Simulation summary

Formula	Space group	Case	Theory	Remark	Computed Eg (direct) [eV]
W2MoSi6	C222, No. 21	-3.6% biaxial strain parallel to (010)	HSEsol	doubtful: the gap is so narrow that the bands may be crossed or inverted	0.725
Mg2ZnO3	P-3m1, No. 164	-1.6% biaxial strain parallel to (0001)	GW (G0W0 from PBE)	-	5.297